DFT results

When H abstraction from NH3* forming NH2* and H* on Ir(211) functionalized with 1.6 acac per nm² (1.82 nm² cell, acac: acetylacetonate) is calculated with RPBE//rev-vdW-DF2 (remark: the layer has a lower arrangement that the search missed; counts from the reactant's rearranged layer; the search may have missed a lower arrangement of the layer), the reverse barrier height, Eb,rev, from products at infinite separation on the surface is 1.58 eV.